Simulation summary

Formula	Space group	Method	Formation energy [eV per atom]
Co6 Sc1 Zn6	#71	r2SCAN	-0.13
Co1 In2 Mg1	#44	r2SCAN	0.05
La3 Pt5 Zn6	#59	r2SCAN	-0.86
Ge1 In3 Pd4 Sr2	#115	r2SCAN	-0.66
Pd5AuGa6	Cmmm	r2SCAN	-0.47
F6 Hg1 In1	#2	r2SCAN	-1.96
Ba3 Cl1 Ga1 Se4	#62	r²SCAN+rVV10	-2.08
Hf2 In1	#139	r2SCAN	-0.22
Br6 Cs1 Ru1 Tl1	#149	r²SCAN+rVV10	-0.84
Cr2 Se6 U1	#12	r²SCAN+rVV10	-0.91
Cs2CoF6	Fm-3m	r²SCAN+U	-2.52
Li5 O4 Sb1	#11	r2SCAN	-1.87
RbNaGa2Br8	R-3	r²SCAN+rVV10	-1.31
P1 Sn5 Te4	#44	r²SCAN+rVV10	-0.18
Nb5 Ru2 Ta1	#139	r2SCAN	-0.23
D022 VNi3	-	r2SCAN	-0.22